{"compound": "NbO", "space_group": "P4/m", "experiment": "NbO (Pm-3m): formation enthalpy -405.8 kJ/mol (298 K)", "method": "r²SCAN", "formation energy [eV/atom]": -1.95}
{"compound": "TiTe3", "space_group": "P2_1/m, no. 11", "method": "r²SCAN+rVV10", "density [g/cm³]": 6.56, "energy above competing phases [meV/atom]": 40, "cohesive energy [eV/atom]": 3.69, "states at Fermi level [per eV per atom]": 0.34}
{"compound": "PtAs2O6", "space_group": "P-31m", "method": "r²SCAN", "volume [Å³/atom]": 10.8}
{"compound": "Ca5GeP2", "space_group": "Cmcm", "method": "r²SCAN", "formation energy [eV/atom]": -1.08}
{"compound": "Bi6Hg2Mg4Ba3", "space_group": "C2/m, no. 12", "method": "r²SCAN", "density [g/cm³]": 6.93, "energy above competing phases [meV/atom]": 40, "cohesive energy [eV/atom]": 2.50, "states at Fermi level [per eV per atom]": 0.02}
{"compound": "Mn19Pb4As10", "space_group": "P-3m1", "method": "r²SCAN", "volume [Å³/atom]": 19.3}
{"compound": "Cr2InAs3", "space_group": "Pmn21", "method": "r²SCAN+rVV10", "volume [Å³/atom]": 20.2}
{"compound": "Li2Ti3Bi2Te2", "space_group": "P-3m1", "system": "double counting: fixed, bands: r2scan, kelvin: 600", "method": "r²SCAN+DMFT at 600 K with a fixed double counting", "magnetic ions' share of the states at the poorer edge of the gap by DMFT, taken as 0 if there is no gap or a wide band sets it [%]": 0.00}
{"compound": "Mn4MgGe3", "space_group": "P4mm, no. 99", "method": "r²SCAN", "formation energy [eV/atom]": -0.17}
{"compound": "Hf5B2", "space_group": "I4/mmm, no. 139", "method": "r²SCAN", "volume [Å³/atom]": 18.1}
{"compound": "MoMnCo2", "space_group": "Cmcm", "system": "no spin", "method": "r²SCAN", "volume [Å³/atom]": 11.4}
{"compound": "CuV", "space_group": "P4/mmm, no. 123", "method": "r²SCAN", "density [g/cm³]": 7.50, "cohesive energy [eV/atom]": 4.25, "states at Fermi level [per eV per atom]": 0.728}